Calculated properties

- clean C54-TiSi2(001), tetrakis(dimethylamido)hafnium adsorbed on a full inhibitor layer of trimethoxy(propyl)silane (bound by Si(nPr)(OMe)3 → SiC5H13O2* + CH3O*; 1.3 per nm²), less one molecule per cell,, surface cell area 1.57 nm²: transition-state theory on rev-vdW-DF2//r2SCAN+rVV10 (remark: not checked against measurements; the slab has a lower form; with estimated vibrations) Arrhenius activation energy of molecular desorption at 250 °C 3.13 eV, log10[k_des,mol (s⁻¹)] at 150 °C -13.2, log10[k_des,mol (s⁻¹)] at 250 °C -6.1, log10[k_des,mol (s⁻¹)] at 350 °C -1.2